First-principles data

When CsLu3O5 (Cmcm) is calculated with r2SCANh, the computed E_gap is 4.70 eV.
We ran HSE06 on Na3Mn2Cl8 (C2/c) and found that its computed E_gap is 1.39 eV.
We ran G0W0 with spin-orbit coupling on AlTeBr (P21/c) and found that its computed E_gap is 4.31 eV.
When TlLu6Sc5O18 (Pc) is calculated with HSE06, the computed E_gap is 3.79 eV.
We ran HSE06 on Cs3Sc2Br9 (P-3m1) and found that its computed E_gap is 4.12 eV.
We ran HSE06 on Mg2NiH4 (C2/m) and found that its computed E_gap is 0.58 eV. Experiment gives Mg2NiH4 (low-temperature monoclinic, C2/c) a band gap of 1.68 eV (powder, resistivity and reflection).
When Cu2MgAl2Te5 (C2) is calculated with HSE06, the computed E_gap is 2.23 eV.
We ran r2SCAN+rVV10 on Bi2PdO4 (P4mm) and found that its computed E_gap is 0.78 eV.
When double perovskite Ca2FeReO6 is calculated with r²SCAN, the computed E_gap is 0.14 eV. Measurements on it find a band gap of 0.05 eV (monoclinic double perovskite, approximate, below 150 K, photoelectron spectroscopy).
We ran r²SCAN on TlMnCrTe2 (I-4m2) and found that its computed E_gap is 0.19 eV.
When LaNi2H7 (Amm2) is calculated with PBEsol, the computed E_gap is 0.00 eV.
When RbMnN2 (Fd-3m) is calculated with r²SCAN, the computed E_gap is 0.00 eV.